First-principles data

Within DFT-PBEsol, the (010) surface of NaLiY2Se4 (space group C2/m) (4.1 Å film) is found to have an average distance from each atom to its closest neighbor of 2.639 angstrom, a film thickness (nucleus to nucleus) of 2.800 angstrom and a minimum distance between any two atoms of 2.536 angstrom.
Within DFT-PBEsol, the trigonal In2GaN3(11-20) surface (space group P3m1, No. 156) (film 5.1 angstroms in thickness) is found to have an average distance from each atom to its closest neighbor of 1.980 angstrom, a film thickness (nucleus to nucleus) of 3.690 angstrom and a minimum distance between any two atoms of 1.848 angstrom.
Within PBE+D3(BJ), a sheet of WSSe (space group R3m) (5 layers) is found to have an average distance from each atom to its closest neighbor of 2.452 angstrom, a geometric thickness (center to center of the outermost atoms) of 28.06 angstrom and an average interlayer distance d of 6.199 angstrom.
A two-dimensional (2D) nanosheet of monoclinic SnCuO2 (space group Cm, No. 8) (1-layer-thick film) was studied in rVV10, where its average distance from each atom to its closest neighbor equals 1.975 angstrom, its geometric thickness (center to center of the outermost atoms) equals 6.436 angstrom, its length of lattice vector a equals 4.235 angstrom and its b-axis length equals 6.024 angstrom.
Within DFT-PBE, the rhombohedral Mn2STe(11-20) surface (space group R3m, No. 160) (film 8.3 angstroms in thickness) is found to have an average distance from each atom to its closest neighbor of 2.462 angstrom, a film thickness (nucleus to nucleus) of 7.285 angstrom and a minimum distance between any two atoms of 2.347 angstrom.
Within DFT-PBE, the orthorhombic Si2CGe(100) surface (space group Pmn21, No. 31) (film 6.7 angstroms in thickness) is found to have an average distance from each atom to its closest neighbor of 1.985 angstrom, a film thickness (nucleus to nucleus) of 6.476 angstrom and a minimum distance between any two atoms of 1.791 angstrom.
the trigonal RuIrCo(11-20) surface (space group P3m1, No. 156) (film 3.9 angstroms in thickness) was studied in DFT (LDA), where its average distance from each atom to its closest neighbor equals 2.395 angstrom, its film thickness (nucleus to nucleus) equals 2.460 angstrom and its minimum distance between any two atoms equals 2.242 angstrom.
Within DFT-PBE, the hexagonal Hf2ZrTa3N6(10-10) surface (space group P-62m, No. 189) (film 4.6 angstroms in thickness) is found to have an average distance from each atom to its closest neighbor of 2.044 angstrom, a film thickness (nucleus to nucleus) of 2.977 angstrom and a minimum distance between any two atoms of 1.980 angstrom.
The (001) surface of galena (PbS) (film 18.1 angstroms in thickness) was studied in DFT-PBE, where its average distance from each atom to its closest neighbor equals 2.788 angstrom, its film thickness (nucleus to nucleus) equals 14.96 angstrom and its minimum distance between any two atoms equals 2.760 angstrom.
Within rVV10, a sheet of Ge2SSe (space group Pmc21) (2 layers) is found to have an average distance from each atom to its closest neighbor of 2.509 angstrom, a geometric thickness (center to center of the outermost atoms) of 8.136 angstrom and an average interlayer distance d of 5.501 angstrom.
A sheet of orthorhombic Sb2Se3 (space group Pnma) (1 layer) was studied in rVV10, where its average distance from each atom to its closest neighbor equals 2.751 angstrom, its geometric thickness (center to center of the outermost atoms) equals 6.328 angstrom, its length of lattice vector a equals 4.074 angstrom and its b-axis length equals 10.06 angstrom.
Within DFT-PBEsol, the trigonal Rh3Si2(0001) surface (space group P-3m1, No. 164) (film 15.1 angstroms in thickness) is found to have an average distance from each atom to its closest neighbor of 2.397 angstrom, a film thickness (nucleus to nucleus) of 13.18 angstrom and a minimum distance between any two atoms of 2.349 angstrom.
Within DFT-PBEsol, the rhombohedral PdZnAl4(11-20) surface (space group R-3m, No. 166) (film 8.3 angstroms in thickness) is found to have an average distance from each atom to its closest neighbor of 2.514 angstrom, a film thickness (nucleus to nucleus) of 6.516 angstrom and a minimum distance between any two atoms of 2.470 angstrom.
the wurtzite BeO(10-10) surface (space group P63mc, No. 186) (film 7.0 angstroms in thickness) was studied in DFT-PBEsol, where its average distance from each atom to its closest neighbor equals 1.567 angstrom, its film thickness (nucleus to nucleus) equals 5.365 angstrom and its minimum distance between any two atoms equals 1.502 angstrom.
A sheet of W2MoS4Se2 (space group Cm) (2 layers) was studied in PBE+D3(BJ), where its average distance from each atom to its closest neighbor equals 2.431 angstrom, its geometric thickness (center to center of the outermost atoms) equals 9.676 angstrom and its average interlayer distance d equals 6.188 angstrom.
Within DFT-PBE, the orthorhombic NbV2Si6(001) surface (space group C222, No. 21) (film 19.4 angstroms in thickness) is found to have an average distance from each atom to its closest neighbor of 2.507 angstrom, a film thickness (nucleus to nucleus) of 17.43 angstrom and a minimum distance between any two atoms of 2.446 angstrom.
Within DFT-PBE, the orthorhombic TaNbP2(100) surface (space group Imm2, No. 44) (film 10.0 angstroms in thickness) is found to have an average distance from each atom to its closest neighbor of 2.483 angstrom, a film thickness (nucleus to nucleus) of 8.465 angstrom and a minimum distance between any two atoms of 2.395 angstrom.
the tetragonal ScInN2(110) surface (space group P4/mmm, No. 123) (film 4.6 angstroms in thickness) was studied in DFT-PBE, where its average distance from each atom to its closest neighbor equals 2.200 angstrom, its film thickness (nucleus to nucleus) equals 2.402 angstrom and its minimum distance between any two atoms equals 2.100 angstrom.
the tetragonal LaCuOSe(100) surface (space group P4/nmm, No. 129) (film 8.0 angstroms in thickness) was studied in DFT (r2SCAN), where its average distance from each atom to its closest neighbor equals 2.336 angstrom, its film thickness (nucleus to nucleus) equals 6.197 angstrom and its minimum distance between any two atoms equals 2.253 angstrom.
Within DFT (LDA), the rhombohedral B2NP(11-20) surface (space group R3m, No. 160) (film 8.6 angstroms in thickness) is found to have an average distance from each atom to its closest neighbor of 1.622 angstrom, a film thickness (nucleus to nucleus) of 8.057 angstrom and a minimum distance between any two atoms of 1.472 angstrom.
Within DFT-PBEsol, the monoclinic VCo2NiSi2(010) surface (space group P21/m, No. 11) (film 5.3 angstroms in thickness) is found to have an average distance from each atom to its closest neighbor of 2.283 angstrom, a film thickness (nucleus to nucleus) of 3.908 angstrom and a minimum distance between any two atoms of 2.250 angstrom.
the trigonal Hf2ZrC3(10-10) surface (space group P-3m1, No. 164) (film 8.6 angstroms in thickness) was studied in DFT-PBE, where its average distance from each atom to its closest neighbor equals 2.200 angstrom, its film thickness (nucleus to nucleus) equals 7.206 angstrom and its minimum distance between any two atoms equals 2.137 angstrom.
A two-dimensional (2D) nanosheet of Mo4TeS3Se4 was studied in DFT (r2SCAN), where its average distance from each atom to its closest neighbor equals 2.471 angstrom, its geometric thickness (center to center of the outermost atoms) equals 3.597 angstrom, its length of lattice vector a equals 6.579 angstrom, its b-axis length equals 11.40 angstrom, its S–neighbour distance averaged over the 3 closest atoms equals 2.410 angstrom and its Te–neighbour distance averaged over the 3 closest atoms equals 2.714 angstrom.
Within DFT-PBEsol, the tetragonal Ti4NbRu5(101) surface (space group P4/m, No. 83) (film 8.4 angstroms in thickness) is found to have an average distance from each atom to its closest neighbor of 2.506 angstrom, a film thickness (nucleus to nucleus) of 7.482 angstrom and a minimum distance between any two atoms of 2.431 angstrom.
the tetragonal Li4AgCl5(100) surface (space group I4/mmm, No. 139) (film 7.5 angstroms in thickness) was studied in DFT-PBE, where its average distance from each atom to its closest neighbor equals 2.343 angstrom, its film thickness (nucleus to nucleus) equals 8.296 angstrom and its minimum distance between any two atoms equals 2.246 angstrom.
The (11-20) surface of geikielite (MgTiO3) (space group R-3) (10.2 Å film) was studied in DFT-PBE, where its average distance from each atom to its closest neighbor equals 1.894 angstrom, its film thickness (nucleus to nucleus) equals 9.593 angstrom and its minimum distance between any two atoms equals 1.747 angstrom.
the tetragonal Sr4As2O(100) surface (space group I4/mmm, No. 139) (film 9.6 angstroms in thickness) was studied in DFT-PBEsol, where its average distance from each atom to its closest neighbor equals 2.716 angstrom, its film thickness (nucleus to nucleus) equals 7.741 angstrom and its minimum distance between any two atoms equals 2.409 angstrom.
Within DFT-PBEsol, the (10-11) surface of Ba2N (space group R-3m) (10.1 Å film) is found to have an average distance from each atom to its closest neighbor of 2.624 angstrom, a film thickness (nucleus to nucleus) of 8.129 angstrom and a minimum distance between any two atoms of 2.573 angstrom.
Within DFT-PBEsol, the tetragonal BaSrSi4(100) surface (space group I-4m2, No. 119) (film 4.5 angstroms in thickness) is found to have an average distance from each atom to its closest neighbor of 2.605 angstrom, a film thickness (nucleus to nucleus) of 3.497 angstrom and a minimum distance between any two atoms of 2.333 angstrom.
A (11-20) film of GeTe (about 13 Å thick, with Pb for the outermost Ge) was studied in DFT-PBE, where its average distance from each atom to its closest neighbor equals 2.907 angstrom, its geometric thickness (center to center of the outermost atoms) equals 11.05 angstrom and its distance from a substituted site to the nearest host atom in the film equals 3.016 angstrom.
Within DFT-PBE, the rhombohedral Ga5P2As2Sb(11-20) surface (space group R3m, No. 160) (film 6.1 angstroms in thickness) is found to have an average distance from each atom to its closest neighbor of 2.435 angstrom, a film thickness (nucleus to nucleus) of 5.008 angstrom and a minimum distance between any two atoms of 2.347 angstrom.
the orthorhombic LaNiSi2(001) surface (space group Cmcm, No. 63) (film 6.2 angstroms in thickness) was studied in DFT-PBE, where its average distance from each atom to its closest neighbor equals 2.536 angstrom, its film thickness (nucleus to nucleus) equals 4.278 angstrom and its minimum distance between any two atoms equals 2.298 angstrom.